First-principles data

Formula  System  Method  Ir-F distance (bond that the reaction breaks) [Å]  Ir-F Mayer bond order (bond that the reaction breaks)  Al-C distance (bond that the reaction breaks) [Å]  Al-C Mayer bond order (bond that the reaction breaks)  Ir-C distance (bond that the reaction forms) [Å]  Ir-C Mayer bond order (bond that the reaction forms)
the transition state of the gas-phase ligand exchange IrF6 + Al(C2H5)3 → Ir(C2H5)F5 + Al(C2H5)2F  quartet path, step 1 of 2  ωB97X-D3(BJ)  2.01  0.40  2.29  0.52  4.32  0.00